Simulation summary

| compound | symmetry | theory | result |
|---|---|---|---|
| Cr2Mn2TlO8 | Cmcm, No. 63 | r²SCAN+rVV10 | crystal density 4.84 g/cc; crystal binding energy relative to isolated atoms 5.04 eV atom⁻¹; DOS(EF) 0.125 per eV per atom |
| ZnFe3 | Pm-3m, No. 221 | PBE | crystal density 7.93 g/cc; formation energy with respect to competing phases 42 meV per atom; crystal binding energy relative to isolated atoms 3.93 eV atom⁻¹; DOS(EF) 0.71 per eV per atom |
| Hf3InB | Pm-3m | r2SCAN | crystal density 11.39 g/cc; formation energy with respect to competing phases 11 meV per atom; crystal binding energy relative to isolated atoms 5.98 eV atom⁻¹; DOS(EF) 0.46 per eV per atom |
| LaIrP | I41md | PBE | crystal density 9.64 g/cc; formation energy with respect to competing phases -50 meV per atom; crystal binding energy relative to isolated atoms 6.21 eV atom⁻¹; DOS(EF) 0.58 per eV per atom |